r²SCAN+rVV10 gives polar orthorhombic (Pca21) ZrO2 with Y on 12.5% of the cation sites and W on 6.25% of the cation sites (stress-free, one quasi-random Zr26Y4W2O64 cell, uniform polarization reversal with oxygen crossing the cation planes, through Pbcm) (remark: this method missed its lab check; real films switch at far lower fields) an intrinsic E_c from the steepest slope of the path (forward) of 15.4 MV/cm and an intrinsic switching field from the maximum slope of the energy path, backward of 16.2 MV/cm.
r²SCAN-D4//ωB97X-D3(BJ) gives an intermediate of the gas-phase ligand exchange Rh(EtCp)(chd) + AlCl3 → Rh(chd)Cl + Al(EtCp)Cl2 (singlet, with both the old and the new bonds; chd: 1,3-cyclohexadiene) (remark: not checked against measurements) an enthalpy change from the free reactants at 298 K of -43.2 kJ/mol.
LDA predicts that the polar Pca2₁ phase of HfO2 with 6.25 cat.% Sc and compensating vacancies on 1.56% of O sites (film constrained in plane to the (111) net of the polar phase, biaxially strained by -2%, own lowest-energy orientation, alloy modeled by one Hf30Sc2O63 SQS) (remark: not checked against measurements) has an energy above the polar Pca2_1 film of -1.1 meV per formula unit.
r2SCAN predicts that monoclinic (P21/c) ZrO2 with Al on 12.5% of the cation sites and compensating vacancies on 3.12% of the O sites, with the dopants clustered on neighbouring sites (Zr28Al4O62 cell at its equilibrium lattice parameters) (remark: not checked against measurements) has an energy relative to the polar orthorhombic Pca2_1 phase of -35.8 meV per formula unit.
r2SCAN predicts that an O atom (bonded to 4 In and 1 Zn at 2.19 to 2.46 Å) in amorphous In-Ga-Zn oxide (In:Ga:Zn = 10:1:1) (defect-free, quenched sample 7) (remark: such values missed their lab check; a learned potential made the glass) has an oxygen-17 quadrupolar coupling C_Q of 0.71 MHz and a η_Q of 0.80.
PBEsol on rescaled r²SCAN geometries predicts that (111) cleavage with Sn replacing Ir atoms at the fracture plane in Ir (iridium) [Fm-3m] (1 Sn per 4 primitive in-plane unit cells (planar density 3.91 × 10¹⁴ cm⁻²), electrically neutral cell, fracture plane between layers initially 2.22 Å apart) (remark: not checked against measurements) has a W_sep(with Sn) − W_sep(pure) per Sn atom for rigid cleavage of -1.27 eV, a σ_max of the rigid traction–separation curve (estimated at the r²SCAN peak position) of 37.5 GPa and an estimated change in peak cohesive stress (σ_max − σ_max,pure)/σ_max,pure at the r2SCAN peak-traction opening of -16.3 %.
r2SCAN predicts that decohesion between adjacent (10-10) planes in ZnS (zinc monosulfide) [P6_3mc] (wurtzite phase, interplanar distance 2.20 Å at the cut, each surface terminated by Zn and S) has an areal density of broken bonds of 8.4 per nm² and a longitudinal elastic constant normal to the plane of 126 GPa.
LAK with a full core hole on r²SCAN geometries predicts that an O atom (neighbours Zn at 2.01 Å (which has 5 O), In at 2.11 Å (5 O), In at 2.12 Å (5 O), Ga at 2.15 Å (5 O); 2.77 Å from the defect) at an O vacancy (charge +2; the missing O was bonded to 2 In and 1 Ga; nearest metals In at 2.3 Å, In at 2.3 Å, Ga at 2.4 Å, Zn at 2.6 Å and Zn at 3.4 Å) in amorphous phase of In-Ga-Zn-O with 4:2:3 cation stoichiometry (1 eV broadening, energies calibrated against the measured ZnO peak) (remark: not checked against measurements; a learned potential made the glass) has an O K-edge absorption cross section at the 1st of 4 peaks of 0.86 Mb, an O K-edge XANES peak height (absolute cross section, 2nd of 4 peaks) of 0.96 Mb, an absolute height of the 3rd of 4 oxygen K-edge absorption peaks of 0.58 Mb and an O K-edge absorption cross section at the 4th of 4 peaks of 0.47 Mb.
r²SCAN+rVV10//rev-vdW-DF2 predicts that the reaction MoOCl4* + SiCl3* → MoOCl3* + SiCl4* on Mo/Si-terminated tetragonal MoSi2(110) (remark: the same calculation in rev-vdW-DF2 missed its lab check) has an E_a relative to separately adsorbed reactants of 0.60 eV.
RPBE at r²SCAN's lattice gives a defect pair of boron replacing carbon and boron replacing silicon in 3C-carborundum [F-43m] (3C, charge state 0, point group C3v) a mean B–C bond length (3 bonds, defect B atom nearest to C) of 1.640 Å and a mean B–Si bond length (3 bonds, defect B atom nearest to Si) of 1.928 Å.
DD-r²SCAN predicts that a defect pair of chlorine replacing oxygen and an oxygen-site vacancy in rutile germanium(IV) oxide [P4_2/mnm] (at the lowest point of the migration energy curve) (remark: not checked against measurements) has a lowest eigenvalue of the elastic dipole tensor in charge state +1, with the Fermi level at the VBM (positive for lattice expansion) of -2.5 eV, a middle eigenvalue of the elastic dipole tensor, charge state +1, E_F at the valence band maximum (positive for lattice expansion) of 13.7 eV and a most positive principal value of the elastic dipole tensor for charge state +1, Fermi level pinned at the VBM (positive for an expansive defect) of 21.7 eV.
PBEsol on rescaled r²SCAN geometries predicts that a substrate-free layer, 1.96 nm thick, parallel to the (111) plane of ScAl2 [Fd-3m] (17 atomic planes, both surfaces ending in Al 1.64 Å above the adjacent Sc plane as cut) (remark: not checked against measurements) has an energy per atom relative to the bulk crystal at 0 K (excess atoms referenced to Al metal) of 0.122 eV/atom and an excess energy per unit nominal surface area at 0 K with metallic aluminum as the reference for surplus atoms of 1.07 J/m2.
HISS predicts that phosphorus replacing aluminum in w-aluminium nitride (spin magnetic moments of 1 and 0 μB in charge states -3 and -4, respectively) (remark: one charge is never the lowest (negative U); an unsure charge correction; such values missed their lab check) has a vertical optical ionization energy, electron to the conduction band, initial charge state -4 of 1.55 eV and an E_em for hole capture at q = -4 (vertical, if radiative) of 5.07 eV.
HSE06 predicts that tin replacing selenium in Zn4SeS3 [P-43m] (ordered phase of the alloy) has a shortest Sn–Zn bond length, q = -1 of 2.50 Å, a magnitude of the Sn displacement from its lattice site for defect charge -1 of 0.01 Å, a shortest Sn–Zn bond length, q = -2 of 2.45 Å and a magnitude of the Sn displacement from its lattice site for defect charge -2 of 0.02 Å.
r2SCAN predicts that InSb (F-43m) with Cd replacing 1.56% of the In atoms (2.3×10²⁰ cm⁻³) (neutral dopants in a periodic supercell, undoped r2SCAN+rVV10 lattice parameters) (remark: the same calculation in HSE06 missed its lab check) has a change in m_opt with SOC relative to without SOC (undoped host, RBA, matched hole density) of 20 %.
r²SCAN+rVV10 predicts that the reaction O-H* + La(iPrCp)3 → O-La(iPrCp)2* + iPrCpH (first ligand exchange) on La2O3 (0001) (hexagonal, hydroxylated, 10.0 OH/nm²) (1.20 nm² simulation cell) (remark: crowded by its periodic images) has a Bader atomic charge Q(H) of the reacting atom in the transition-state structure of 0.37 e and a Bader atomic charge Q(La) of the reacting atom in the transition-state structure of 2.02 e.